According to HSE06 hybrid DFT, the K-Pb-Bi compound K2PbBi2 in No. 12 (remark: without spin-orbit coupling) has a calculated band gap of 0.26 eV.
At the HSE06 hybrid DFT level, HgCuAgSiS4 in No. 82 shows a calculated direct gap Eg^dir of 1.50 eV.
At the r2SCAN meta-GGA level, the lead hafnium fluoride Pb2HfF8 in No. 12 shows a D_calc of 6.64 g/cm3, a ΔE vs. competing phases of 36 meV atom⁻¹ and an atomisation energy per atom of 4.98 eV per atom.
According to DD-r2SCANH with spin-orbit coupling, NbO(PO4) in P4/n has a lowest direct band-to-band transition energy minus band gap in DD-r2SCANH of 0.24 eV.